First-principles data

PdCuZn2 (space group #123), palladium-site silver, substituted fraction x = 1/8; DFT (r2SCAN); density of states within about 0.4 eV of the Fermi level 0.301 states/eV per atom
WC-type zirconium monotelluride; DFT-PBEsol; density of states within about 0.4 eV of the Fermi level 0.259 states/eV per atom
Ti6Ir7Al16 (space group Fm-3m), Au substituting for Ir (site 1 of 2), 1 in 7; hybrid DFT (HSE06); density of states within about 0.4 eV of the Fermi level 0.284 states/eV per atom
TaVGa (space group #74); hybrid DFT (HSE06); density of states within about 0.4 eV of the Fermi level 0.530 states/eV per atom
ordered NbPtS2Te1.5Se0.5 (space group #1); rev-vdW-DF2 (remark: doubtful: it relaxed to a cell whose proportions differ from the given one's by over 8%); density of states within about 0.4 eV of the Fermi level 0.525 states/eV per atom; energy of mixing from NbPtS2Se2 and NbPtS2Te2 in the Cm structure -6.400 meV/atom
PtPdV6Ge4 (space group #6); SCAN; density of states within about 0.4 eV of the Fermi level 0.666 states/eV per atom
YCo2Si2 (space group #139), silicon-site germanium, Ge doping level: 25%; hybrid DFT (HSE06); density of states within about 0.4 eV of the Fermi level 0.239 states/eV per atom
Ba3Ta4O12 (space group #229); DFT-PBEsol; density of states within about 0.4 eV of the Fermi level 0.159 states/eV per atom
purple plague (AuAl2) (space group Fm-3m), Sn substituting for Al, 1 in 16; sX-LDA; density of states within about 0.4 eV of the Fermi level 0.250 states/eV per atom
Sc3Ir2Cu (space group Cmmm); DFT (r2SCAN); density of states within about 0.4 eV of the Fermi level 0.484 states/eV per atom
In4N3P (space group P3m1), neutral N vacancy (site 3 of 3), 32-atom cell; DFT (LDA); density of states within about 0.4 eV of the Fermi level 0.148 states/eV per atom
Ca5PdGa2 (space group #69), gallium-site indium, substituted fraction x = 1/8; DFT (r2SCAN); density of states within about 0.4 eV of the Fermi level 0.708 states/eV per atom
V3Cr (space group P4/mmm), Nb substituting for V (14-fold site), 1 in 24; vdW-DF3-opt2; density of states within about 0.4 eV of the Fermi level 1.354 states/eV per atom
Hf4ZrCu (space group #123), zirconium-site tantalum, substituted fraction x = 1/4; SOGGA; density of states within about 0.4 eV of the Fermi level 1.065 states/eV per atom
SrPt2O6 (space group #162), neutral native platinum interstitial, periodic cell with 27 atoms; LAK; density of states within about 0.4 eV of the Fermi level 0.410 states/eV per atom
Sr2TiAlO6 (space group #225), strontium-site yttrium, substituted fraction x = 1/8; DFT-PBEsol; density of states within about 0.4 eV of the Fermi level 0.392 states/eV per atom